First-principles data

formula & theory & remark & energy change on adsorbing an isolated atom on the surface (negative if bound) [eV] \\
\hline
Au_1 on Cu(100) & RPBE & the same calculation in r2SCAN+rVV10 missed its lab check on metal adatoms & -2.664 \\
a single Ru adatom on Ru(0001) with Al in a quarter of its top layer & RPBE & the same calculation in r2SCAN+rVV10 missed its lab check on metal adatoms; functionals disagree on its spin; the added element's arrangement is assumed & -4.780 \\